Calculated properties

Calculations on graphene (free-standing) with a six-atom, single-ring hole whose 6 rim atoms each bear one H, plus one Se atom with r2SCAN+rVV10 (remark: r2SCAN+rVV10 missed the one such barrier measured; the atom probably desorbs more easily than it passes) yield an energy barrier for passing through the sheet from the landing site of 1.23 eV.
With r2SCAN-D4//ωB97X-D3(BJ), we obtain for the precursor complex in the gas-phase ligand metathesis of Ga(C2H5)2(CH3) with Al(CH3)3 giving Ga(C2H5)(CH3)2 and Al(C2H5)(CH3)2 (spin multiplicity 1) (remark: not checked against measurements) a H − H(separated reactants) at 298 K of -72.2 kJ/mol.
With PBEsol ΔSCF on r2SCAN+rVV10 geometries, we obtain for a C atom (bonded to 3 H and O) of intact adsorbed MeOH on clean silicon (111) surface with its 2×2 adatom–rest-atom reconstruction (0.65 nm⁻² coverage) (remark: not checked against measurements; the real surface's full reconstruction is left out; less sure, as electrons probably drifted into a level that the hole pulls down) a C 1s BE shift referenced to C with 3 H and one O as bonded neighbours in methanol vapour of -0.10 eV.
Calculations on Te_O in wurtzite OZn (total spin moment of 1 μB in the +1 charge state and 0 μB in the 0 charge state) with DD-r2SCAN (remark: such values missed their lab check) yield a 0 K emission peak width (FWHM) for capture of a CBM electron by the +1 charge state of 0.38 eV and a PL FWHM (0 K, hole capture, initial charge 0) of 0.35 eV.
With r2SCAN, we obtain for an O atom (of a hydroxyl; neighbours In at 2.11 Å (which has 6 O), In at 2.25 Å (5 O), In at 2.26 Å (6 O); H at 0.982 Å; 0.98 Å from the defect) at interstitial H (charge -1; as a hydroxyl; nearest metals Zn at 2.2 Å, In at 2.3 Å, In at 2.6 Å, In at 2.8 Å and In at 3.4 Å) in a-InZnO (In:Zn = 5:1) (remark: such values missed their lab check; a learned potential made the glass; it may ionize in a larger cell; metals trap two of the electrons, and in HSE06 such forms are almost never as stable as charge +1) a ¹⁷O quadrupole coupling C_Q (eQV_zz/h) of -5.11 MHz and a quadrupole asymmetry parameter η of 0.54.
Calculations on an adlayer of hfac on Al/Cu-terminated η2-CuAl(001) (axes b < c < a) (1.48 nm² cell, hfac: hexafluoroacetylacetonate) with RPBE//rev-vdW-DF2 (remark: not checked against measurements; at best metastable in rev-vdW-DF2; a forced packing, past saturation) yield an integral formation energy per adsorbate at 3.4 nm⁻² coverage, vs. H2O(g), CH4(g), HF(g) and H2(g) of 11.47 eV.
With PBE0-D3(BJ)/SMD//B3LYP-D4, we obtain for the aqueous oxidation of the Ge-H bond of GeH2(SiH3)-H (a cluster model of SiGe) by H2SO5 (3 further explicit waters, etchant at 1 mol/L, its parts already together, one-step oxidation) (remark: this method missed its lab check) a reactant-complex free energy at 25 °C, referenced to the free reactants of 29.2 kJ/mol, a G_TS − G_reactants (separated reactants) for forming Ge-O and H-O, breaking Ge-H and O-O and transferring H, at 25 °C of 103.5 kJ/mol and a product-complex free energy at 25 °C, referenced to the free reactants of -365.3 kJ/mol.
Calculations on (Ga, Li)-codoped rock-salt MgO (1 Ga and 1 Li replacing Mg, 16 formula units) (zero-stress geometry in I4/mmm, lowest-energy atomic arrangement found, axes chosen so that a_pc ≤ b_pc ≤ c_pc) with LDA (remark: not checked against measurements) yield a unit cell parameter a of 4.153 Å, a b lattice parameter of 4.153 Å, a length of lattice vector c of 4.157 Å and a volume per formula unit of 17.92 Å^3.
With r2SCAN-D4/SMD//B3LYP-D4 with no outer waters and a literature proton hydration energy, we obtain for the aqueous equilibrium [Sn(C2H6O7P2)(H2O)3] ⇌ [Sn(C2H6O7P2)(OH)(H2O)]⁻ + H2O + H⁺ (ligand, in any protonation state: 1-hydroxyethane-1,1-diphosphonate) (remark: the same calculation in ωB97M-V/SMD missed its lab check; the method's mean absolute error on like measurements is 4.0 log units) a negative base-10 logarithm of the acid dissociation constant at 25 °C of 0.1.
With ωB97M-V/SMD//B3LYP-D4 with no outer waters, we obtain for the aqueous [Au(C2HO4)(H2O)] complex (linear, singlet, ligand bound by 1 carboxyl O, protonated at carboxyl O; ligand, in any protonation state: oxalate) a HOMO energy of -9.931 eV, a LUMO energy (may be a diffuse state) of 0.575 eV, a continuum solvation energy of -123.0 kJ/mol and an electric dipole moment (μ) of 15.89 D.
With LAK on r2SCAN geometries, we obtain for an O atom (bonded to 1 In and 2 Ga; 2.45 Å from the defect) at an O vacancy (charge +2; the missing O was bonded to 1 In and 2 Ga; nearest metals Ga at 2.1 Å, Ga at 2.3 Å, In at 2.4 Å, Ga at 3.1 Å and Ga at 3.2 Å) in a-InGaO (In:Ga = 1:5) (remark: such values missed their lab check; a learned potential made the glass; includes a lasting rearrangement of the glass) a ¹⁷O quadrupole coupling C_Q (eQV_zz/h) of 5.81 MHz.
With DD-PBE0 on HSE06 geometries, we obtain for Ge on Al's site next to a vacancy of Al in wurtzite AlN (P63mc) (charge +1, spin 3/2, about Cs symmetry, nucleus: Al with 4 N at 1.87 to 1.89 Å, 1.88 Å from the atom with the most spin, mean of 2 alike) (remark: the isotropic part lacks core polarization) an a_iso(²⁷Al) of -9.35 MHz and a ²⁷Al anisotropic hyperfine constant b (A∥ = a + 2b) of 0.38 MHz.
Calculations on Co_La in A-type La2O3 (charge 0, spin 2, about Cs symmetry, nucleus: O with 1 Co at 1.83 Å and 3 La at 2.54 to 2.61 Å, 1.83 Å from the atom with the most spin, mean of 2 alike) with PBEsol on HSE06 geometries yield a ¹⁷O hyperfine coupling (A_xx + A_yy + A_zz)/3 of -9.07 MHz, an axial component of the ¹⁷O hyperfine tensor, (A∥ − A_iso)/2 of -1.45 MHz, an e²qQ/h for ¹⁷O of -1.82 MHz and a spin density integrated over the atom's Voronoi cell of 0.319 electrons.
Calculations on the ligand transfer Cl* + Al(CH3)3 → CH3* + AlCl(CH3)2, which hands CH3 to a top La atom (originally bonded to 8 Cl) on LaCl3 (10-10) (cell area 1.96 nm²) with HSE06-D3(BJ)//r2SCAN+rVV10 (remark: not checked against measurements) yield a pre-reaction adsorption energy, negative for a bound state of -1.03 eV, a reaction energy ΔE = E(separated products) − E(separated reactants) of 1.05 eV, a reaction energy from the separated reactants to the adsorbed products, before desorption of 0.30 eV and an E_des of the gaseous product of 0.75 eV.
Calculations on polar o-phase (Pca21) Hf0.5Zr0.5O2 containing uncompensated O vacancies at a site concentration of 1.56% (lattice-matched to the polar phase's (111) plane under -2% biaxial strain, own minimum-energy orientation, cation disorder from a single Hf16Zr16O63 SQS) with HSE06 on r2SCAN+rVV10 geometries (remark: not checked against measurements) yield an energy relative to the polar orthorhombic Pca2_1 film of -0.4 meV per formula unit.
Calculations on a C atom (in C2H6GaO; bonded to 2 H, C and Ga) of the adsorbed product of the step O-GaEt2* + H2O → O-GaEt(OH)* + C2H6 (earlier: GaEt3 binds at O-H and loses Et as C2H6) on hydroxylated bixbyite In2O3(111) surface with 3.4 bridging OH groups per nm² (0.56 nm⁻² coverage) with PBEsol ΔSCF on r2SCAN+rVV10 geometries (remark: its lab check passed, but had no case like this; the product may have lower forms) yield a C 1s binding energy (referenced to the vacuum level of the adsorbate-free surface, calibrated to one measured line) of 288.54 eV.